Calculated properties

Formula & Symmetry & Theory & Result \\
\hline
Sr$_{2}$Ni$_{9}$B$_{6}$ & R-3c & r2SCAN & mass per unit volume 6.42 g/cc; decomposition energy (negative if stable) 15 meV atom⁻¹; E$_{coh}$ per atom 5.21 eV per atom; electronic DOS g(E$_{F}$) 0.29 per eV per atom \\
Tc$_{9}$Al$_{8}$Ge$_{10}$ & Cm & r2SCAN & mass per unit volume 7.91 g/cc; decomposition energy (negative if stable) 33 meV atom⁻¹; E$_{coh}$ per atom 4.98 eV per atom; electronic DOS g(E$_{F}$) 0.22 per eV per atom \\
Ta$_{2}$NbC$_{2}$P & P6$_{3}$/mmc & r2SCAN & mass per unit volume 11.17 g/cc; E$_{coh}$ per atom 7.53 eV per atom; electronic DOS g(E$_{F}$) 0.486 per eV per atom \\
Ir2SnAs4Te & Pnnm & r2SCAN & mass per unit volume 8.95 g/cc; decomposition energy (negative if stable) 126 meV atom⁻¹; E$_{coh}$ per atom 4.26 eV per atom; electronic DOS g(E$_{F}$) 0.00 per eV per atom \\
YPdGa & Pnma & r2SCAN & mass per unit volume 7.49 g/cc; decomposition energy (negative if stable) -44 meV atom⁻¹; E$_{coh}$ per atom 4.63 eV per atom; electronic DOS g(E$_{F}$) 0.56 per eV per atom \\
K4Ba8SbAs3O4 & Pmm2 & r2SCAN+rVV10 & mass per unit volume 4.76 g/cc; E$_{coh}$ per atom 3.98 eV per atom \\
CsZr3CoP2S2 & R-3m & r2SCAN & mass per unit volume 5.43 g/cc; decomposition energy (negative if stable) 21 meV atom⁻¹; E$_{coh}$ per atom 5.41 eV per atom; electronic DOS g(E$_{F}$) 0.19 per eV per atom \\
Er$_{3}$Co$_{2}$Ge$_{3}$ & Cmcm & r2SCAN & mass per unit volume 9.44 g/cc; decomposition energy (negative if stable) -6 meV atom⁻¹; electronic DOS g(E$_{F}$) 0.32 per eV per atom \\
Cs$_{2}$Cu$_{3}$Se$_{4}$ & Ibam & r2SCAN & mass per unit volume 5.33 g/cc; E$_{coh}$ per atom 3.20 eV per atom; electronic DOS g(E$_{F}$) 0.908 per eV per atom \\
LiAsTeO6 & P-421m & r2SCAN+rVV10 & mass per unit volume 5.79 g/cc; E$_{coh}$ per atom 4.08 eV per atom \\
LiAu14Zn10In3 & R3 & r2SCAN & mass per unit volume 13.26 g/cc; E$_{coh}$ per atom 2.79 eV per atom; electronic DOS g(E$_{F}$) 0.214 per eV per atom \\
Li$_{4}$CdTe$_{3}$ & C222$_{1}$ & r2SCAN+rVV10 & mass per unit volume 4.20 g/cc; decomposition energy (negative if stable) 47 meV atom⁻¹; E$_{coh}$ per atom 2.88 eV per atom \\
ordered PdIn$_{0.5}$Ga$_{0.5}$ & P4/mmm & r2SCAN & mass per unit volume 10.31 g/cc; decomposition energy (negative if stable) 49 meV atom⁻¹; E$_{coh}$ per atom 3.93 eV per atom; electronic DOS g(E$_{F}$) 0.36 per eV per atom \\
Cu$_{4}$Pd$_{12}$S$_{7}$ & I-43m & r2SCAN & mass per unit volume 8.17 g/cc; decomposition energy (negative if stable) 164 meV atom⁻¹; E$_{coh}$ per atom 3.88 eV per atom; electronic DOS g(E$_{F}$) 0.46 per eV per atom \\
Fe11B3 & Fm-3m & r2SCAN & mass per unit volume 7.18 g/cc; decomposition energy (negative if stable) 87 meV atom⁻¹; E$_{coh}$ per atom 5.06 eV per atom; electronic DOS g(E$_{F}$) 0.56 per eV per atom \\
Pd6B & C2 & r2SCAN & mass per unit volume 10.97 g/cc; decomposition energy (negative if stable) 35 meV atom⁻¹; E$_{coh}$ per atom 4.57 eV per atom; electronic DOS g(E$_{F}$) 0.63 per eV per atom \\
BaOs$_{2}$Si$_{2}$ & I4/mmm & r2SCAN & mass per unit volume 9.30 g/cc; decomposition energy (negative if stable) 77 meV atom⁻¹; E$_{coh}$ per atom 5.99 eV per atom; electronic DOS g(E$_{F}$) 0.39 per eV per atom \\
MnFeB & Fmmm & revTPSS & mass per unit volume 7.69 g/cc; electronic DOS g(E$_{F}$) 0.83 per eV per atom \\
K$_{2}$PdSb$_{2}$ & Cmcm & r2SCAN+rVV10 & mass per unit volume 4.20 g/cc; decomposition energy (negative if stable) 119 meV atom⁻¹; E$_{coh}$ per atom 2.82 eV per atom; electronic DOS g(E$_{F}$) 0.42 per eV per atom \\
HgCd$_{2}$Te$_{3}$ & Cc & r2SCAN+rVV10 & mass per unit volume 6.45 g/cc; decomposition energy (negative if stable) 4 meV atom⁻¹; E$_{coh}$ per atom 2.20 eV per atom \\
CsSr5N10 & Cmme & r2SCAN+rVV10 & mass per unit volume 3.95 g/cc; decomposition energy (negative if stable) 26 meV atom⁻¹; E$_{coh}$ per atom 4.31 eV per atom; electronic DOS g(E$_{F}$) 0.13 per eV per atom \\
Pt4Zn11Al & C2/m & r2SCAN & mass per unit volume 11.35 g/cc; decomposition energy (negative if stable) 12 meV atom⁻¹; E$_{coh}$ per atom 3.13 eV per atom; electronic DOS g(E$_{F}$) 0.19 per eV per atom \\
YHfTaO6 & P21/c & r2SCAN & mass per unit volume 8.06 g/cc; decomposition energy (negative if stable) 35 meV atom⁻¹; E$_{coh}$ per atom 7.54 eV per atom \\
Li$_{2}$Ca$_{9}$PbNi$_{4}$Si$_{8}$O$_{32}$ & P1 & r2SCAN & mass per unit volume 3.72 g/cc; decomposition energy (negative if stable) 42 meV atom⁻¹; E$_{coh}$ per atom 5.84 eV per atom \\
LiScTe2 & R-3m & r2SCAN & mass per unit volume 4.86 g/cc; decomposition energy (negative if stable) 16 meV atom⁻¹; E$_{coh}$ per atom 3.92 eV per atom \\
ZrNiSi & Pnma & r2SCAN & mass per unit volume 6.64 g/cc; decomposition energy (negative if stable) -36 meV atom⁻¹; E$_{coh}$ per atom 5.94 eV per atom; electronic DOS g(E$_{F}$) 0.16 per eV per atom \\
La$_{3}$Ga$_{4}$ClF & R3m & r2SCAN+rVV10 & mass per unit volume 5.89 g/cc; decomposition energy (negative if stable) 65 meV atom⁻¹; E$_{coh}$ per atom 4.62 eV per atom; electronic DOS g(E$_{F}$) 0.49 per eV per atom \\
YRhWO$_{6}$ & Pna2$_{1}$ & r2SCAN & mass per unit volume 7.42 g/cc; decomposition energy (negative if stable) 4 meV atom⁻¹; E$_{coh}$ per atom 6.27 eV per atom \\
CsSc2ZrTe2 & P4/mmm & PBEsol & mass per unit volume 5.69 g/cc; electronic DOS g(E$_{F}$) 0.52 per eV per atom \\
CoIrGe$_{2}$ & Pmn2$_{1}$ & r2SCAN & mass per unit volume 11.40 g/cc; decomposition energy (negative if stable) 44 meV atom⁻¹; E$_{coh}$ per atom 5.10 eV per atom; electronic DOS g(E$_{F}$) 0.33 per eV per atom \\
Zn$_{2}$AsCl & Pbam & r2SCAN+rVV10 & mass per unit volume 4.48 g/cc; E$_{coh}$ per atom 2.58 eV per atom \\
YTh$_{2}$ & P6/mmm & r2SCAN & mass per unit volume 9.23 g/cc; decomposition energy (negative if stable) 65 meV atom⁻¹; E$_{coh}$ per atom 5.27 eV per atom; electronic DOS g(E$_{F}$) 1.10 per eV per atom \\